Simulation summary

Compound & Space group & Case & Functional & Remark & Result \\
\hline
free-standing ZrO2 slab (parent phase: monoclinic P21/c, orientation: (-111), cation layers: 5) & - & 44 Å² surface cell, 3 NH3 added to each of the top and bottom faces & one-shot HSE06 on r2SCAN+rVV10 orbitals and geometries & not checked against measurements & surface energy σ (mean of both faces, relative to the crystal and free NH3 at 0 K) 0.28 J m-2; energy with respect to the bulk monoclinic (P21/c) phase and isolated NH3 at 0 K 78.8 meV per cation; binding energy per adsorbed NH3 relative to the pristine film (negative for favorable binding) -0.701 eV \\
free-standing Hf0.5Zr0.5O2 slab (parent phase: monoclinic P21/c, orientation: (-111), cation layers: 5) & - & alternating Hf and Zr planes, 1×2 supercell, clean surfaces & PBEsol on r2SCAN+rVV10 geometries & not checked against measurements & surface energy σ (mean of both faces) 1.13 J m-2; ΔE vs. bulk monoclinic (P21/c) 309.1 meV per cation; magnitude of the vacuum-level offset between the two faces 0.00 eV \\
isolated MgO(210) slab of 9 cation planes built from the B1 (Fm-3m) phase & - & bare surfaces & r2SCAN on r2SCAN+rVV10 geometries & not checked against measurements & surface energy σ (mean of both faces) 1.86 J m-2; energy relative to the bulk rock salt (Fm-3m) phase 506.7 meV per cation; magnitude of the vacuum-level offset between the two faces 0.00 eV \\
self-supporting (112)-cut sheet of tetragonal anatase (I41/amd) TiO2 made up of 6 layers of cations & - & 29 Å² surface cell, 1 HF added to each of the top and bottom faces & HSE06 on r2SCAN+rVV10 geometries & not checked against measurements & surface energy σ (mean of both faces, relative to the crystal and free HF at 0 K) 0.08 J m-2; binding energy per adsorbed HF relative to the pristine film (negative for favorable binding) -1.445 eV \\
β-Ga2O3 film (C2/m phase, (100) orientation, free-standing, 6 cation layers) & - & indices based on a 12.2 × 3.0 × 5.8 Å unit cell, -2% in-plane biaxial strain, no adsorbates & r2SCAN+rVV10 & not checked against measurements & surface energy σ (mean of both faces, relative to the equally strained crystal) 0.82 J m-2; energy relative to the bulk β (C2/m) phase without strain 161.6 meV per cation; energy of the equally strained crystal that it was cut from relative to the bulk β (C2/m) phase without strain 16.4 meV per cation; magnitude of the vacuum-level offset between the two faces 0.00 eV \\
Al3Ti & I4/mmm & (103) surface, outer planes as cut: Ti/Al/Al/Al at depths of 0.0/0.6/1.1/1.7 Å, axes: 3.8 × 3.8 × 8.6 Å & RPBE//rev-vdW-DF2 & not checked against measurements & surface energy σ (at mid-range chemical potentials) 2.30 J m-2 \\
copper dialuminide (CuAl2) & I4/mcm, No. 140 & (211) facet, outer planes as cut: Al/Cu/Cu/Al at depths of 0.0/0.2/1.4/1.6 Å, axes: 6.0 × 6.0 × 4.9 Å & RPBE//rev-vdW-DF2 & not checked against measurements; the surface reconstructs far from this termination & surface energy σ (at mid-range chemical potentials) 1.42 J m-2 \\
a free-standing (101) film of 5 cation layers cut from tetragonal (P42/nmc) HfO2 & - & indexed on a 3.6 × 3.6 × 5.2 Å cell, with 2 × (O replaced by NH) on each face per 45 Å² cell & one-shot HSE06 on r2SCAN+rVV10 orbitals and geometries & not checked against measurements; it may have no barrier to the lower form; only metastable & surface energy σ (mean of both faces, relative to the crystal and free NH3 and H2O at 0 K) 1.85 J m-2; total energy referenced to the monoclinic (P21/c) bulk crystal and isolated NH3 and H2O at T = 0 K 671.2 meV per cation; E(products) − E(reactants) per O replaced by NH when the bare slab reacts with NH3 and liberates H2O 0.901 eV \\